Computed values

ordered Sn0.3Ge0.3Si0.4 in Imm2, orthorhombic | PBEsol+SOC | calculated energy band gap: 0.00 eV
ordered Hf0.25Zr0.5Ti0.25O2 in Pm, monoclinic | GW (G₀W₀@PBE) | calculated energy band gap: 5.56 eV
ordered LiTa0.5Nb0.5O3 in R3, rhombohedral, +2.4% biaxial strain in the (0001) plane, other dimensions held | GGA-PBEsol | directionally averaged hole effective mass (harmonic mean): 2.038 m0 | energy difference ΔE with respect to the unstrained lattice: 8.480 meV atom⁻¹ | average of the two in-plane principal stresses (tension taken as positive): 5.666 GPa
In2AlSb3 (indium aluminum antimonide) in C2221, orthorhombic | GGA-PBEsol | average volume per atom: 32.7 Å³ per atom
CoMn2O4 in Fd-3m | WC (remark: not the ground state) | net spin moment: 1.00 μ_B/atom; vs experiment: CoMn2O4 (spinel): saturation moment per atom 0.014 μB (4 K)
ordered MoSe0.75Te1.25 in Pm, monoclinic, -3% biaxial strain in the (001) plane | rev-vdW-DF2 | cell length a: 5.788 angstrom | unit-cell edge length b: 3.343 angstrom | c-axis lattice parameter: 13.92 angstrom | density: 7.759 g/cm^3 | mean nearest-neighbor separation: 2.606 angstrom | distance from molybdenum to the closest atom in its first coordination shell: 2.527 angstrom
MgB2Br8 in P-3m1, trigonal | PET-OMat-S+D3(BJ) (machine-learned potential) | average volume per atom: 30.1 Å³ per atom
YScGaN3 (yttrium scandium gallium nitride) in C2/m, monoclinic | r²SCAN | electron band mass: 0.40 m0
Ge13C3 in Cm, monoclinic | MACE-MPA-0 (machine-learned potential) | average volume per atom: 18.4 Å³ per atom
dicobalt phosphide in Fm-3m, cubic | GGA-PBEsol | ΔEf: -0.66 eV/atom; vs experiment: Co2P (Pnma): formation enthalpy -196 kJ/mol (298 K)
VHf2NbO8 (vanadium hafnium niobium oxide) in I-4, tetragonal | GGA-PBEsol (remark: without LO-TO splitting) | ω_max(Γ): 755 cm-1
hexagonal boron nitride, +1% uniaxial strain along [11-20] | rev-vdW-DF2 | electron band mass: 0.53 m0